1. ScPd–6H-SiC(0001) interface: r2SCAN energy per unit interface area 1.51 J/m^2
2. Ca0.5Pb0.5HfO3/Y0.5Bi0.5Sc0.75Lu0.25O3 (substrate: Y0.5Bi0.5Sc0.75Lu0.25O3(001)): a dielectric-dependent hybrid with spin–orbit coupling hole barrier from the first layer into the second layer 0.117 eV, calculated energy gap of the first layer 4.369 eV, calculated energy gap of the second layer 4.186 eV
3. Rh2Si–Si(001) interface, with interfacial Al: r2SCAN energy per unit interface area 0.16 J/m^2
4. Nb3In on α-Ga2O3(11-20): r²SCAN with HSE06 band edges (remark: this method failed its lab check) barrier height Φ_Bn 0.51 eV, barrier height Φ_Bp 4.11 eV
5. crystalline V3MoN4–amorphous HfO2 interface, with 2 O/nm² at the interface: r2SCAN (remark: a learned potential made the glass; this method failed its lab check) eWF 4.653 eV
6. TaN(10-10) [P-6m2]/Ta2B(001) junction: r²SCAN+rVV10 work per unit area to separate the interface into two free surfaces 4.37 J/m^2, minimum atom–atom distance between film and substrate 2.04 Å, work function of the film minus that of the substrate 0.47 eV
7. Ti3Ge(101)/ScAlN2(100) [wurtzite (11-20)] junction: r²SCAN+rVV10 (remark: this method failed a lab check: work of separation) work per unit area to separate the interface into two free surfaces 3.12 J/m^2
8. Pt(111) on a ZrO2(−111) (baddeleyite structure) substrate: r²SCAN+rVV10 (remark: this method failed a lab check: a work of adhesion's change between two substrates) reversible work per unit area to separate the interface into two free surfaces 1.25 J/m^2, work of adhesion (capped at twice the metal surface energy) 1.25 J/m^2, equilibrium wetting angle θ_eq 114 deg
9. CaSi–AlGaSb2(001) interface: r2SCAN energy per unit interface area -0.18 J/m^2
10. PtSi–GaN(10-10) interface: r²SCAN with HSE06 band edges (remark: this method failed its lab check) barrier height Φ_Bn 0.86 eV, barrier height Φ_Bp 2.29 eV; vs measured: PtSi on GaN: Schottky barrier for electrons 0.87 eV (n-type, polycrystalline silicide contact)
11. RuAl(110) on a ZrO2(001) (tetragonal zirconia structure) substrate: r²SCAN+rVV10 with HSE06 band edges barrier height Φ_Bn 1.40 eV
12. Fm-3m NbN(100) on R-3m Bi2GeTe4(0001): r²SCAN+rVV10 (remark: this method failed a lab check: work of separation) work per unit area to separate the interface into two free surfaces 0.63 J/m^2
13. TiAl(101) on a Ta2C(0001) (anti-CdI2 structure) substrate: r²SCAN+rVV10 reversible work per unit area to separate the interface into two free surfaces 4.52 J/m^2, work of adhesion (capped at twice the metal surface energy) 4.09 J/m^2, equilibrium wetting angle θ_eq 0 deg, separation between the metal and substrate slabs 2.39 Å
14. Nb3Sn–O-terminated diamond(001) interface: r2SCAN energy per unit interface area -4.01 J/m^2
15. crystalline NiOs–amorphous ZrO2 interface, with 2 O/nm² at the interface: r2SCAN (remark: a learned potential made the glass) work function of the separated electrode 5.657 eV, unrelaxed work of separation 1.875 J/m^2
16. Fm-3m CeO2(110) on F-43m InSb(110): r²SCAN+rVV10 with HSE06 band edges hole barrier from the film into the substrate -2.97 eV, electron barrier from the substrate into the film 0.42 eV
17. HfSeS/MoTe2 vdW heterojunction: r²SCAN+rVV10 with HSE06 band edges electron barrier from the bottom layer into the top layer -0.936 eV
18. P-6m2 NbN(10-10) on R-3m KNdS2(10-14): r²SCAN+rVV10 with HSE06 band edges (remark: this method failed a lab check: a barrier's change between two metals on one substrate; 4f levels left out) barrier height Φ_Bn 1.66 eV, barrier height Φ_Bp 1.42 eV
19. BeO(10-10)/Ru(10-10) junction: r²SCAN+rVV10 (remark: an idealized interface; this method failed its lab check) clamped-ion interfacial 1/C -0.1 m²/F, ΔEOT in the optical (ion-clamped) limit 0.0 Å
20. ZrPd3–GaN(0001) interface: r²SCAN with HSE06 band edges (remark: this method failed its lab check) barrier height Φ_Bn 1.16 eV, barrier height Φ_Bp 2.00 eV
21. Pm-3m ThTe(110) on P63mc MoN(10-10): r²SCAN+rVV10 work per unit area to separate the interface into two free surfaces 3.13 J/m^2, minimum atom–atom distance between film and substrate 2.17 Å, work function of the film minus that of the substrate -1.74 eV
22. Pnma GeSe(100) on P-4m2 HgCdTe2(100) [zincblende (110)]: r²SCAN+rVV10 with HSE06 band edges hole barrier from the film into the substrate 0.28 eV, electron barrier from the substrate into the film 1.18 eV
23. ML MoTe2 with an amorphous Al0.6Ti0.4O1.7 overlayer: r²SCAN with hybrid band edges (remark: a learned potential made the glass; this method failed its lab check) electron injection barrier 0.632 eV, hole injection barrier 3.848 eV
24. SmRh(111)/hexagonal Co(0001) junction: r²SCAN+rVV10 work per unit area to separate the interface into two free surfaces 3.36 J/m^2, minimum atom–atom distance between film and substrate 2.53 Å, work function of the film minus that of the substrate -1.27 eV
25. GaSb with an amorphous Ga0.9Zr0.1O1.55 overlayer: r²SCAN with hybrid band edges (remark: a learned potential made the glass; this method failed its lab check) electron injection barrier 0.39 eV, hole injection barrier 4.018 eV
26. Pm-3m NbO(100) on P63/mmc Ti3SiC2(10-12): r²SCAN+rVV10 work per unit area to separate the interface into two free surfaces 3.65 J/m^2, minimum atom–atom distance between film and substrate 2.04 Å, work function of the film minus that of the substrate -1.20 eV
27. NdSb(100)/Au(100) junction: r²SCAN+rVV10 work per unit area to separate the interface into two free surfaces 1.86 J/m^2, minimum atom–atom distance between film and substrate 2.79 Å, work function of the film minus that of the substrate -1.14 eV
28. ReO3–SiGe(001) interface: r2SCAN energy per unit interface area -2.83 J/m^2
29. Im-3m Fe(111) on P63mc CdS(10-10): r²SCAN+rVV10 minimum atom–atom distance between film and substrate 2.23 Å, interface dipole -0.98 eV
30. In3Mo–amorphous HfO2 interface: r²SCAN with HSE06 band edges (remark: a learned potential made the glass; doubtful) barrier height Φ_Bp 3.899 eV
31. film of CdGeAs2(110) on AlInAs2(100) [zincblende (110)]: r²SCAN+rVV10 with dielectric-dependent hybrid r²SCAN band edges (remark: not checked against measurements) hole barrier from the film into the substrate 0.27 eV, electron barrier from the substrate into the film -0.87 eV
32. cubic ZrO2(111)/ML ZrS2 junction: r²SCAN+rVV10 (remark: this method missed its lab check) electronic contribution to the film's out-of-plane dielectric constant 5.34